Calculated properties

| formula | space group | system | theory | remark | result |
|---|---|---|---|---|---|
| CdHgMg₂Se₄ | Cm | - | DFT-PBEsol | doubtful | mean electronic relative permittivity 6.865; long-wavelength refractive index (mean over directions) 2.620 |
| Mg2RhAl3 | P63/mmc | (10-10) surface, 9.1 Å film | PET-OMat-S (machine-learned potential) | - | surface energy 0.86 J/m2 |